First-principles data

| formula | symmetry | functional | remark | energy of mixing from Ti5Se4 and Ti5S4 in the I4/m structure [meV/atom] |
|---|---|---|---|---|
| monoclinic Ti₅Se₂S₂ | C2/m | TM | doubtful: it includes the strain energy of another functional's geometry | -4.471 |